Calculated properties

SiI<sub>2</sub> adsorbed on CoSi(100) exposing both Co and Si atoms | detailed balance with unit sticking on rev-vdW-DF2 (remark: this method missed its lab check on binding energies; some starts fell apart, so it may be short-lived) | log10 of the thermal desorption rate constant k<sub>des</sub> in s⁻¹ at 200 °C: -20.0 | log10 of the thermal desorption rate constant k<sub>des</sub> in s⁻¹ at 300 °C: -13.5 | log10 of the thermal desorption rate constant k<sub>des</sub> in s⁻¹ at 400 °C: -9.0
a free-standing (100) film of 6 cation layers cut from monoclinic (P21/c) Hf0.5Zr0.5O2, Hf and Zr in alternate planes, with 1 HF taken up on each face per 27 Å² cell | one-shot HSE06 on r2SCAN+rVV10 orbitals and geometries (remark: not checked against measurements; sensitive to the arrangement of H; the k-mesh can miss a band edge) | E<sub>vac</sub> − E<sub>VBM</sub> averaged over both surfaces: 9.06 eV | mean electron affinity of the two faces: 3.46 eV | theoretical band gap E<sub>g</sub> (counting any surface states): 5.60 eV
joint attack of aqueous HF and H<sub>3</sub>O⁺ on cluster-modeled low-k organosilicate (Si(CH<sub>3</sub>)<sub>3</sub>-OSiH<sub>3</sub>) with Si-O bond rupture, 3 additional explicit water molecules, 1 M preassociated etchant, direct pathway without adduct formation | ωB97M-V/SMD//B3LYP-D4 (remark: this method missed its lab check) | Gibbs free energy of association of the separated reactants into the reactant complex at 25 °C: 24.1 kJ mol⁻¹ | transition-state free energy at 25 °C for silicon–fluorine bond formation, silicon–oxygen bond cleavage and 3 hydrogen transfers, referenced to infinitely separated reactants: 79.5 kJ mol⁻¹ | relative Gibbs energy of the post-reaction complex (25 °C, separated reactants as zero): 9.5 kJ mol⁻¹
surface reaction H<sub>2</sub>(ads) + O(ads) → OH(ads) + H(ads) on Ru(10-15) bearing 8.9 preadsorbed O per nm², periodic surface cell of 1.35 square nanometres | harmonic transition-state theory on rev-vdW-DF2 (remark: this method missed its lab check on clean surfaces' barriers; the layer rearranges into a higher form than its reference, and a lower one may exist; the search may have missed a lower arrangement of the layer) | common logarithm of the rate constant of the forward reaction in s⁻¹ per site, at 200 °C and unit coverages: 8.9 | common logarithm of the rate constant of the forward reaction in s⁻¹ per site, at 300 °C and unit coverages: 9.5 | common logarithm of the rate constant of the forward reaction in s⁻¹ per site, at 400 °C and unit coverages: 9.9 | log10 of the reverse rate coefficient in s⁻¹ per surface site at 300 °C, for unit coverages of the reacting species: 3.0
BuSH adsorbed on bare Si(100), with buckled dimers (p(2×2)), associative (non-dissociative) adsorption at 0.85 nm⁻² | r2SCAN+rVV10 | d<sub>min</sub>(S_ads-Si_surf): 2.32 Å | largest change in sulfur-hydrogen bond length on adsorption: 0.018 Å
ScAl<sub>7</sub>N<sub>8</sub> in Cm, No. 8, lanthanum substituting for scandium, chemically ordered alloy | HSE | zero-phonon line (ZPL) for electron capture at q = +1: 4.42 eV | relaxation energy for electron capture in charge state +1: 0.79 eV | average phonon energy for electron capture in charge state +1: 71 meV | Huang–Rhys factor (lower bound) for electron capture in the +1 charge state: 11.2 | classical electron capture barrier ΔE<sub>b</sub> (initial charge +1): 4.13 eV | free-to-bound emission peak (radiative electron capture, initial q = +1): 3.62 eV
reaction W(Cp)* → W(cyclo[CCHCHCHCH])* + H* on W(110) | harmonic transition-state theory on optB88-vdW//rev-vdW-DF2 (remark: the same calculation in rev-vdW-DF2 missed its lab check on barriers) | 200 °C forward rate constant, log10(k/s⁻¹): 6.0 | 300 °C forward rate constant, log10(k/s⁻¹): 7.1 | 400 °C forward rate constant, log10(k/s⁻¹): 7.9 | log10 of the reverse rate coefficient in s⁻¹ per surface site at 300 °C, for unit coverages of the reacting species: 4.7
single gas-phase pair of neutral Mo and Pb atoms, lowest-energy electronic solution found, vs. two non-interacting atoms | scalar-relativistic Hartree-Fock (remark: not checked against measurements; lacks spin-orbit coupling, which matters here) | interatomic potential at 1.8 Å: 14.06 eV | interatomic potential at 2 Å: 6.441 eV | interatomic potential at 2.2 Å: 2.849 eV | interatomic potential at 2.4 Å: 1.173 eV | interatomic potential at 2.6 Å: 0.234 eV
near-interface Si dangling-bond defect backed by one Si and two O in SiO<sub>2</sub> on Si(001) (model 2), 0.9 Å into the amorphous SiO2 from interface 1, total charge 0, reaction: Si-H + HF → Si-F + H2 | RPBE (remark: one path at one site in one model; not checked against measurements) | energy of the transition state relative to the final state: 2.64 eV
InGaZnO<sub>4</sub> quenched into the amorphous state at 270 K ps⁻¹, O atom (bonded to 3 Ga; 3.38 Å from the defect) at interstitial H (charge +1; as a hydroxyl; nearest metals Ga at 2.4 Å, Zn at 2.6 Å, Ga at 2.6 Å, In at 2.7 Å and In at 2.7 Å) | r²SCAN (remark: such values missed their lab check; a learned potential made the glass) | ¹⁷O QCC (C_Q): 3.85 MHz | electric field gradient asymmetry parameter: 0.61
acid hydrolysis of the B-O bond in B(OH)F-OSi(OH)<sub>3</sub> (a borosilicate glass cluster model) with H<sub>3</sub>O⁺ in aqueous solution, explicit solvation by 3 further H2O, 1 mol dm⁻³ etchant, by an associative mechanism | B3LYP-D4/C-PCM (remark: this method missed its lab check; probably too high, as the hydronium must stay beside the bond) | free energy difference at 25 °C between the two points that fix the ωB97M-V barrier (upper minus lower): 51.1 kJ mol⁻¹
transition state of the gas-phase protolysis WH2Cp2 + HCOOH → WH(HCOO)Cp2 + H2, singlet PES | ωB97X-D3(BJ) | unsigned imaginary frequency ν<sub>i</sub>: 538 cm⁻¹ | length of the additional W-H bond between the two reactants: 2.43 Å | MBO(W–H) for the additional bond between reactants 1 and 2: 0.16 | total Hirshfeld charge of the reactant 1 fragment: 0.54 e
bond scission in Ni(CO)<sub>4</sub>* to give Ni(CO)<sub>3</sub>* and CO* on the NiAl(110) slab terminated by Al and Ni and precovered with nickel at 22.4 atoms/nm², periodic surface cell of 0.94 square nanometres | r2SCAN+rVV10//rev-vdW-DF2 (remark: the same calculation in rev-vdW-DF2 missed its lab check on clean surfaces' barriers; may include the slab's own magnetism) | apparent activation energy relative to the gas-phase reactant: -2.96 eV
reaction Rh(cod)(Cp)* → Rh(Cp)* + cod* on Rh(111) precovered with 5.7 NH per nm², 1.57 nm² cell, cod: 1,5-cyclooctadiene | rev-vdW-DF2 (remark: DFT didn't follow the whole path) | Rh-C bond length in the transition state (breaking bond): 2.41 Å | magnitude of the TS imaginary frequency with the slab atoms held fixed: 42 cm⁻¹ | net Bader charge of the adsorbate at the transition state: 0.39 e | ZPE correction to the forward barrier: -0.05 eV
OSG network (SiCOH) of composition Si<sub>22</sub>C<sub>22</sub>O<sub>33</sub>H<sub>66</sub> with as many CH3 groups as silicon atoms, reaction Si-CH3 + H2O → Si-OH + CH4 of one molecule with one Si-CH3 bond, single typical site: bond length 1.84 Å, Si under attack with 3 O and 1 C neighbors, departing C with 3 H and 1 Si neighbors and angles to the bond of 109°, 111° and 113° | transition-state theory on r2SCAN+rVV10 (remark: not checked against measurements; the glass is a bond-switching model; no tunnelling or back reaction) | log10 of the attempt frequency in s⁻¹ at 900 °C, including the zero-point energy factor: 13.2
single gas-phase pair of neutral Ne and Ir atoms, energetically lowest electronic state obtained | scalar-relativistic r2SCAN | energy separation of the two lowest-lying electronic configurations found at an internuclear distance of 0.3 Å: 0.60 eV | energy separation of the two lowest-lying electronic configurations found at an internuclear distance of 0.35 Å: 0.47 eV | energy separation of the two lowest-lying electronic configurations found at an internuclear distance of 0.4 Å: 0.23 eV | energy separation of the two lowest-lying electronic configurations found at an internuclear distance of 0.45 Å: 0.25 eV | energy separation of the two lowest-lying electronic configurations found at an internuclear distance of 0.6 Å: 0.40 eV | energy separation of the two lowest-lying electronic configurations found at an internuclear distance of 0.7 Å: 0.44 eV
bare TiN(100), reaction Ru(dmbd)(CO)3 → Ru(CO)3* + dmbd* (Ru(dmbd)(CO)3 = tricarbonyl(2,3-dimethylbutadiene)ruthenium) at a full inhibitor layer of acetylacetone (enol) (bound by Hacac → C5H7O2* + ½ H2; 3.4 per nm²), less one molecule per cell,, 1.78 nm² cell | rev-vdW-DF2//r2SCAN+rVV10 (remark: not checked against measurements; from a constrained structure, not a true saddle) | energy of the transition state with respect to the separated reactants: 2.61 eV | TS energy on the inhibited surface relative to that on the uninhibited surface, each at its best site: 3.11 eV
AlN(0001) (3 NH<sub>2</sub> + 1 NH<sub>3</sub> on every four surface Al atoms) with the surface product of N-H* + MoO<sub>2</sub>Cl<sub>2</sub> → N-MoO<sub>2</sub>Cl* + HCl, reaction MoO2Cl* + H2 → MoHOCl(OH)*, at a gas pressure of 10 Pa, in a 1.00 nm² simulation cell | transition-state theory on r2SCAN+rVV10 (remark: not checked against measurements; the polar slab has an unscreened field; the precursor's own reaction is doubtful; the product can fall back, so it assumes a further step that takes 1 s; the reference surface relaxed to a lower form; with estimated vibrations) | log10 of the net turnover frequency in s⁻¹ at 150 °C, neglecting competing reactions: -22.2 | log10 of the net turnover frequency in s⁻¹ at 250 °C, neglecting competing reactions: -20.3 | log10 of the net turnover frequency in s⁻¹ at 350 °C, neglecting competing reactions: -19.0 | log10 of the net turnover frequency in s⁻¹ at 450 °C, neglecting competing reactions: -18.2
tantalum vacancy on the Si/Ta-terminated (110) face of Ta<sub>2</sub>Si in the CuAl<sub>2</sub> structure, most stable bulk-truncated termination | r²SCAN (remark: this method missed its lab check on pure metals' adatoms; a lower path may exist; this ideal face wouldn't be stable in equilibrium) | migration energy E<sub>m</sub> for motion across [001]: 5.15 eV
gaseous GaCl2(NH2), name: amidodichlorogallium | binary-encounter-Bethe (BEB) theory on Hartree-Fock orbitals with an ωB97M-V threshold (remark: not checked against measurements) | rate coefficient for ionization by electron impact (Maxwell–Boltzmann distribution, k_BT_e = 2 eV): 1.8e-16 m³/s | rate coefficient for ionization by electron impact (Maxwell–Boltzmann distribution, k_BT_e = 3 eV): 1.8e-15 m³/s | rate coefficient for ionization by electron impact (Maxwell–Boltzmann distribution, k_BT_e = 5 eV): 1.3e-14 m³/s | rate coefficient for ionization by electron impact (Maxwell–Boltzmann distribution, k_BT_e = 10 eV): 7.4e-14 m³/s
single gas-phase pair of neutral Pt and Au atoms, lowest state found, impact parameter b = 0, vs. E<sub>cm</sub> | scalar-relativistic PBE0 (remark: not checked against measurements; lacks spin-orbit coupling, which matters here) | classical turning point at 1 eV: 1.992 Å | classical turning point at 3 eV: 1.908 Å | classical turning point at 10 eV: 1.745 Å | classical turning point at 30 eV: 1.536 Å | classical turning point at 100 eV: 1.274 Å
bond cleavage in CH<sub>2</sub>NH* yielding CH<sub>2</sub>* and NH* on the Sc/Si-terminated (010) facet of ScSi (axes chosen so that c < a < b) | harmonic transition-state theory on optB88-vdW//rev-vdW-DF2 (remark: the same calculation in rev-vdW-DF2 missed its lab check on barriers; the program warned about an electronic state) | 200 °C forward rate constant, log10(k/s⁻¹): -1.8 | 300 °C forward rate constant, log10(k/s⁻¹): 0.8 | 400 °C forward rate constant, log10(k/s⁻¹): 2.7 | log10 of the reverse rate coefficient in s⁻¹ per surface site at 300 °C, for unit coverages of the reacting species: 0.5 | log10 of the reactive sticking coefficient at 300 °C: -0.4
IrAl (CsCl prototype), Σ3 (112)[1-10] symmetric tilt grain boundary, S on Al site, one solute per 0.88 nm² of boundary area | GGA-PBEsol (remark: not checked against measurements) | E<sub>seg</sub>,min (from a substitutional site in bulk IrAl, negative if bound): -1.38 eV
gaseous GeO⁻, doublet, anion of: germanium monoxide | ωB97X-D3(BJ) | Hirshfeld charge on Ge: -0.41 e | Hirshfeld charge on O: -0.59 e | Hirshfeld N<sub>α</sub> − N<sub>β</sub> for the Ge atom: 0.84 | Hirshfeld N<sub>α</sub> − N<sub>β</sub> for the O atom: 0.16